Ru₄GeSi₃ (R3, rhombohedral), at 8 GPa; r²SCAN; volume change -3.379 %
palladium monoselenide (P4₂/mmc, tetragonal), at 1.5 GPa; GGA-PBEsol; volume change -1.796 %